Calculated properties

- 4H-BN drift region 10 µm thick with a doping level of 2 × 10¹⁵ cm⁻³: VASP (PBE) reverse breakdown voltage 4750 V, critical breakdown field 5.01 MV/cm, Eth for impact ionization by holes 7.13 eV
- AlGaN2 (wurtzite, doping 2.9E+16 cm⁻³, layer thickness 10 µm): PBE bands corrected to HSE06 with PBE electron-phonon scattering, in energy-diffusion and device equations reverse breakdown voltage 1420 V, critical breakdown field 4.13 MV/cm
- 2H-GaN drift region with a thickness of 10 µm and a doping level of 7 × 10¹⁵ cm⁻³: VASP (mBJ) reverse breakdown voltage 1970 V, critical breakdown field 2.65 MV/cm, drift velocity of electrons at the breakdown electric field 0.911 10⁷ cm/s
- GaP (thickness 0.6 um, dopant conc. 1E+15 cm-3): VASP (mBJ) reverse breakdown voltage 34.7 V, field at which the hole impact ionization coefficient reaches 10⁴ cm⁻¹ 0.505 MV/cm
- 32 µm of 3C-C, doped to 2e15 cm⁻³: VASP (mBJ) reverse breakdown voltage 5210 V, drift velocity of electrons at the breakdown electric field 1.78 10⁷ cm/s
- 2H-SiC drift region with a thickness of 10 µm and a doping level of 3 × 10¹⁵ cm⁻³: Quantum ESPRESSO (PBE) reverse breakdown voltage 1230 V, Eth for impact ionization by holes 3.59 eV
- 8 µm of 2H-Ga3InN4, doped to 2e15 cm⁻³: Quantum ESPRESSO (PBE) reverse breakdown voltage 347 V, base-10 logarithm of the tunnel current density at breakdown -1.86 A/cm², drift velocity of electrons at the breakdown electric field 1.79 10⁷ cm/s, Eth for impact ionization by holes 2.01 eV
- 1.4 um InP (dopant conc. 3E+16 cm-3): VASP (PBE) reverse breakdown voltage 33.6 V, base-10 logarithm of the tunnel current density at breakdown 2.78 A/cm², electron-initiated impact ionisation threshold 2.79 eV, drift velocity of electrons at the breakdown electric field 0.605 10⁷ cm/s, field at which the hole impact ionization coefficient reaches 10⁴ cm⁻¹ 0.300 MV/cm
- 2H-AlGa3N4 drift region with a thickness of 10 µm and a doping level of 7 × 10¹⁵ cm⁻³: VASP (PBE) reverse breakdown voltage 1870 V, base-10 logarithm of the tunnel current density at breakdown -3.37 A/cm², drift velocity of electrons at the breakdown electric field 1.02 10⁷ cm/s